First-principles data

According to r2SCAN+rVV10, the band of the bend of OH bonded to Hf and Si (the lower in wavenumber of 2 such; one mode per cell) at the reacting site before the step Hf-O-H* + GaMe3 → Hf-O-GaMe2* + CH4 (earlier: HfCl4 binds at O-H and loses Cl as HCl, then H2O replaces the grafted group's Cl with OH, releasing HCl (three times)) on α-cristobalite SiO₂(101) surface with 4.9 single silanol groups per nm² (computational cell 1.6 nm² in area) (remark: such values missed their lab check in r2SCAN+rVV10; less sure, as it couples to atoms that were held) has a harmonic frequency of 521 1/cm. At the r2SCAN+rVV10 level, the band of the Si-N stretch of NH2 bonded to Si (3 modes per cell) on (101̄0) face of beta-Si₃N₄ carrying 4.5 NH₂ sites and 4.5 NH sites per nm² (computational cell 1.3 nm² in area) (remark: such values missed their lab check in r2SCAN+rVV10) shows a harmonic freq. (intensity-weighted avg.) of 866 1/cm and a harmonic wavenumber ν̃ of the deuterated analogue (D instead of H) of 835 1/cm. According to DFT (PBEsol), the band of the rock of CH3 bonded to C (mixed with the C-C stretch of CH3 bonded to C; the 3rd highest in wavenumber of 5 such; 5 modes per cell) at the reacting site after the step Si-H* + Mo(NtBu)2(NMe2)2 → Si-Mo(NtBu)2(NMe2)* + HNMe2 on Si(100)-(2×1)-H phase with all dimers doubly occupied as H–Si–Si–H (computational cell 1.2 nm² in area) (remark: the product may have lower forms) has a harmonic freq. (intensity-weighted avg.) of 900 1/cm. According to rev-vdW-DF2, the band of the O-H stretch of weakly hydrogen-bonded OH bonded to Al and Hf (one mode per cell) at the reacting site after the step O-H* + AlEt3 → O-AlEt2* + C2H6 on hydroxylated m-HfO₂(1̄11) (2.3 terminal OH and 2.3 μ-OH per nm²) (computational cell 1.3 nm² in area) (remark: such values missed their lab check in r2SCAN+rVV10; the product may have lower forms) has a harmonic frequency of 3587 1/cm. At the r2SCAN+rVV10 level, the band of the antisymmetric N-C stretch of CH3 bonded to N (mixed with the rock of CH3 bonded to N; the higher in wavenumber of 2 such; 4 modes per cell) at the reacting site after the step Ta(NMe2)5 → Ta(NMe2)4* + NMe2* on bare Ru(0001) (1.0 nm² cell) (remark: such values missed their lab check in r2SCAN+rVV10; the product may have lower forms) shows a harmonic freq. (intensity-weighted avg.) of 1161 1/cm. According to DFT (PBEsol), the band of the bend of CH bonded to two C and Pt (mixed with the C-C stretch of CH bonded to two C and Pt; the highest in wavenumber of 4 such; one mode per cell) at the reacting site after the step Pt(MeCp)Me3 → C9H15Pt* + H* (Pt(MeCp)Me3 dissociates at a C-H bond of the ring's methyl) on pristine Ir(111) (computational cell 1.0 nm² in area) (remark: such values missed their lab check in r2SCAN+rVV10; the product may have lower forms) has a harmonic frequency of 1306 1/cm. At the rev-vdW-DF2 level, the band of the bend of OH bonded to Ga (the lower in wavenumber of 2 such; one mode per cell) at the reacting site after the step O-H* + AlMe3 → O-AlMe2* + CH4 on amorphous InGaZnO₄ with 6.9 OH/nm² (computational cell 1.2 nm² in area) (remark: such values missed their lab check in r2SCAN+rVV10; one small patch, and a learned potential made the glass; the product may have lower forms) shows a harmonic frequency of 844 1/cm. According to r2SCAN+rVV10, a gain peak (mostly the rock of CH3 bonded to N; the 2nd highest in wavenumber of 4 such) in the infrared difference spectrum (after less before, reacting groups only, field normal to the surface, 20 cm-1 line width) of the step SiMe2(NMe2)2 → SiMe2(NMe2)* + NMe2* on bare α-Al2O3(0001) (1.4 nm² cell) (remark: such values missed their lab check in r2SCAN+rVV10; other bonds also changed, which the equation doesn't show; the product may have lower forms) has a harmonic frequency of 1243 1/cm.